{"formula": "MgSnO2", "case": "two-dimensional structure", "xc": "GGA-PBE", "computed band gap [eV]": 2.4}
{"formula": "Sn2Ge3SiN8", "sg": "Cm", "case": "biaxially strained by +0.5% in the (001) plane", "xc": "vdW-DF-cx", "computed band gap [eV]": 1.1}
{"formula": "LiF2", "sg": "Cmce", "xc": "HSEsol", "computed band gap [eV]": 0.0}
{"formula": "Mo2WNbS8", "sg": "Pmm2", "case": "uniaxial strain ∥ [010]: -3%, transverse dimensions constant", "xc": "rev-vdW-DF2", "computed band gap [eV]": 0.0}
{"formula": "VTiS4", "case": "two-dimensional structure", "xc": "LDA", "computed band gap [eV]": 0.0}
{"formula": "ZnCdS2", "sg": "R3m", "xc": "LDA", "computed band gap [eV]": 1.2}
{"formula": "SnMg2GeO4", "sg": "Cm", "xc": "PBE0@PBE", "computed band gap [eV]": 3.6}
{"formula": "BiNbLi2O6", "sg": "R3", "case": "+3.6% biaxial strain in (0001), no Poisson relaxation", "xc": "TPSS", "computed band gap [eV]": 0.2}
{"formula": "SnHfO4", "sg": "Cmmm", "case": "biaxially strained by +1% in the (001) plane", "xc": "HSE", "computed band gap [eV]": 4.0}
{"formula": "CuAu-ordered Ga2PAs", "case": "uniaxial strain ∥ [001]: +1%, transverse dimensions constant", "experimental value": "unstrained GaP0.5As0.5 (alloy, F-43m): band gap 2.05 eV", "xc": "HSE06@PBE", "computed band gap [eV]": 1.8}
{"formula": "cobalt monoboride", "sg": "Pnma", "experimental value": "band gap 0 eV (a metal, no gap)", "xc": "LDA (VWN)", "computed band gap [eV]": 0.0}
{"formula": "FeSnH2", "sg": "Cmmm", "xc": "GGA-PBE", "computed band gap [eV]": 0.0}
{"formula": "ScLiAg2Cl6", "sg": "Fm-3m", "case": "at 1.5 gigapascals", "xc": "HSE", "computed band gap [eV]": 3.1}
{"formula": "TiHfPb2O6", "sg": "P4/mmm", "xc": "GGA-PBE", "computed band gap [eV]": 1.7}
{"formula": "wurtzite zinc(II) sulfide", "sg": "P63mc", "experimental value": "band gap 3.91 eV (2H, 2 K, gap at Gamma)", "xc": "GGA-PBEsol", "computed band gap [eV]": 2.2}
{"formula": "Mg3ZnO4", "sg": "P-3m1", "case": "P-3m1 order with 25% unlike pairs", "xc": "GGA-PBE", "computed band gap [eV]": 2.3}